Y2NiPd (space group Pmc21) by r2SCAN => bandwidth of hyperbolic dispersion 0.00 eV, mean interband ε″ (800–2500 nm) 35
tetragonal NbNi4Zn5 (space group P4/mmm, #123) by r2SCAN => bandwidth of hyperbolic dispersion 0.00 eV, mean interband ε″ (800–2500 nm) 42
hexagonal Rh3Sn (space group P6_3/mmc, #194) by r2SCAN => bandwidth of hyperbolic dispersion 0.00 eV, mean interband ε″ (800–2500 nm) 50
hexagonal CaNiZn (space group P6_3/mmc, #194) by r2SCAN => bandwidth of hyperbolic dispersion 0.00 eV, mean interband ε″ (800–2500 nm) 18
ScMg5 (space group C2/m) by r2SCAN => bandwidth of hyperbolic dispersion 0.00 eV, mean interband ε″ (800–2500 nm) 57
rhombohedral Pt2Sn5 (space group R-3m, #166) by r2SCAN => bandwidth of hyperbolic dispersion 0.00 eV, mean interband ε″ (800–2500 nm) 48
tetragonal Ca2MgAg4Ga3 (space group P-4m2, #115) by r2SCAN => bandwidth of hyperbolic dispersion 0.00 eV, mean interband ε″ (800–2500 nm) 30
monoclinic Y6Sb2PTe3 (space group C2/m, #12) by r2SCAN+rVV10 => bandwidth of hyperbolic dispersion 0.00 eV, mean interband ε″ (800–2500 nm) 14